Simulation summary

Calculations on Li3Tl in Fm-3m, cubic with r²SCAN yield a net magnetization of 0.00 μB/atom.